{"formula": "a-SiO2 (4.1 OH/nm²)", "case": "reaction O-H* + HfCp(NMe2)3 → O-Hf(C5H5)(NMe2)2* + HNMe2 (HfCp(NMe2)3 = (cyclopentadienyl)tris(dimethylamido)hafnium) at a full inhibitor layer of pivalic acid (bound by tBuCOOH + OH* → C5H9O2* + H2O; 2.8 per nm²), less one molecule per cell,, 1.45 nm² supercell", "xc": "HSE06-D3(BJ)//r²SCAN+rVV10", "remark": "not checked against measurements; an unconfirmed saddle; one patch of a glass that a learned potential made; the slab has a lower form", "transition-state energy (relative to the separated reactants) [eV]": -0.23, "activation barrier (from the adsorbed state) [eV]": 0.84, "shift of the transition-state energy by the inhibitor (inhibited less uninhibited surface, each at its best site) [eV]": 1.44}
{"formula": "clean (110) surface of tungsten", "case": "reaction Ru(tmm)(CO)3 → Ru(tmm)(CO)2* + CO* (Ru(tmm)(CO)3 = tricarbonyl(trimethylenemethane)ruthenium) at a full inhibitor layer of trimethoxy(propyl)silane (bound by Si(nPr)(OMe)3 → SiC5H13O2* + CH2O* + ½ H2; 2.0 per nm²), 1.48 nm² supercell", "xc": "optB88-vdW//r²SCAN+rVV10", "remark": "not checked against measurements; other bonds change too; the inhibitors move aside, over an unknown barrier; the top may be a constrained point on the way into the layer", "transition-state energy (relative to the separated reactants) [eV]": 1.59, "shift of the transition-state energy by the inhibitor (inhibited less uninhibited surface, each at its best site) [eV]": 6.14}
{"formula": "a-Si3N4 with an areal density of 4.3 per nm² for NH2 and 4.3 per nm² for NH", "case": "reaction N-H* + Ru(EtCp)2 → N-Ru(EtCp)* + EtCpH (Ru(EtCp)2 = bis(ethylcyclopentadienyl)ruthenium) at a full inhibitor layer of CF3COOH (bound by CF3COOH + NH2* → C2O2F3* + NH3; 3.4 per nm²), less one molecule per cell,, 1.16 nm² supercell", "xc": "rev-vdW-DF2//r²SCAN+rVV10", "remark": "not checked against measurements; its edge-sharing tetrahedra may be unusually reactive; one patch of a glass that a learned potential made; the slab has a lower form", "transition-state energy (relative to the separated reactants) [eV]": 2.22, "activation barrier (from the adsorbed state) [eV]": 2.96, "shift of the transition-state energy by the inhibitor (inhibited less uninhibited surface, each at its best site) [eV]": 0.59, "reaction energy (from the separated reactants to the adsorbed products) [eV]": 1.54, "reaction energy (from the separated reactants to the separated products) [eV]": 2.46}
{"formula": "bare Ru(0001)", "case": "reaction [C2H3O2]* + Ru(dmbd)(CO)3 → [C2H3O2]Ru(dmbd)(CO)2* + CO (Ru(dmbd)(CO)3 = tricarbonyl(2,3-dimethylbutadiene)ruthenium) at a full inhibitor layer of acetic acid (bound by AcOH → C2H3O2* + ½ H2; 7.6 per nm²), less one molecule per cell,, 1.57 nm² cell", "xc": "optB88-vdW//r²SCAN+rVV10", "remark": "not checked against measurements; from a constrained structure, not a true saddle; the true top may be higher", "transition-state energy (relative to the separated reactants) [eV]": 1.90, "activation barrier (from the adsorbed state) [eV]": 2.54}
{"formula": "amorphous Al2O3 with 7.2 OH per nm²", "case": "reaction [C5H7O2]* + Mo(PhEt)2 → [C5H7O2]Mo(PhEt)* + PhEt (Mo(PhEt)2 = bis(ethylbenzene)molybdenum) at a full inhibitor layer of acetylacetone (enol) (bound by Hacac + OH* → C5H7O2* + H2O; 3.6 per nm²), less one molecule per cell,, 1.11 nm² cell", "xc": "optB88-vdW//r²SCAN+rVV10", "remark": "not checked against measurements; a lower path may exist; from a constrained structure, not a true saddle; one patch of a glass that a learned potential made; the slab has a lower form", "transition-state energy (relative to the separated reactants) [eV]": 1.85}
{"formula": "a-HfO2 (6.7 OH/nm²)", "case": "reaction ZrCl4 → ZrCl3* + Cl*, 1.19 nm² supercell", "xc": "optB88-vdW//r²SCAN+rVV10", "remark": "r2SCAN+rVV10 missed its lab check on barriers; one patch of a glass that a learned potential made", "transition-state energy (relative to the separated reactants) [eV]": -1.57}